ZrLi2RbKTe4 [No. 3] by B1WC (remark: doubtful: it includes the strain energy of another functional's geometry) => ΔH_mix relative to Rb2Li2ZrTe4 (C222) and K2Li2ZrTe4 (C222) 0.276 meV per atom